Calculated properties

With harmonic transition-state theory on RPBE//rev-vdW-DF2, we obtain for the reaction CH3OH* → CH3* + OH* on Ir(111) precovered with 2.5 Me-amd per nm² (1.61 nm² cell, Me-amd: N,N'-dimethylacetamidinate) (remark: a lower path, on which other bonds change too, may exist) a 200 °C forward rate constant, log10(k/s⁻¹) of -13.3, a 300 °C forward rate constant, log10(k/s⁻¹) of -8.9, a 400 °C forward rate constant, log10(k/s⁻¹) of -5.7, a log10 k_b (s⁻¹ per site, unit coverages) at 300 °C of -6.0 and a log10 of the reactive uptake coefficient at 300 °C, excluding site blocking by the layer of -23.1.

With harmonic transition-state theory on rev-vdW-DF2, we obtain for the reaction Rh(cod)(Cp)* → Rh(cod)* + (Cp)* on Rh(211) precovered with 7.3 CO per nm² (1.78 nm² cell, cod: 1,5-cyclooctadiene) (remark: this method missed its lab check on clean surfaces' barriers; an adsorbate's ring lies on the surface, and has nearly left its metal; may be too fast, as any rise to the separated fragments isn't counted) a 200 °C forward rate constant, log10(k/s⁻¹) of 10.5, a 300 °C forward rate constant, log10(k/s⁻¹) of 10.8 and a 400 °C forward rate constant, log10(k/s⁻¹) of 11.0.

With harmonic transition-state theory on RPBE//rev-vdW-DF2, we obtain for the surface step MoOF4* + H* → MoOF3* + HF* on an Mo(110) slab carrying 10.7 preadsorbed H atoms per nm² (surface cell area 1.12 nm²) (remark: the barrier may be too high, as the path starts above the reactants' lowest state; the barrier may be too low, as DFT didn't follow the whole path; may be too fast, as any rise to the separated fragments isn't counted) a lg(k_f/s⁻¹) at 200 °C, site-normalised, unit coverages of -4.6, a lg(k_f/s⁻¹) at 300 °C, site-normalised, unit coverages of -1.5 and a lg(k_f/s⁻¹) at 400 °C, site-normalised, unit coverages of 0.8.

With harmonic transition-state theory on RPBE//rev-vdW-DF2, we obtain for the reaction AlH3(N(CH3)3)* → AlH2(N(CH3)3)* + H* on Ru(0001) precovered with 9.8 O per nm² (surface cell area 1.02 nm²) (remark: it may split as it lands; the layer rearranges into a higher form than its reference, and a lower one may exist; may be too fast, as any rise to the separated fragments isn't counted) a 200 °C forward rate constant, log10(k/s⁻¹) of 7.4, a 300 °C forward rate constant, log10(k/s⁻¹) of 8.3 and a 400 °C forward rate constant, log10(k/s⁻¹) of 9.0.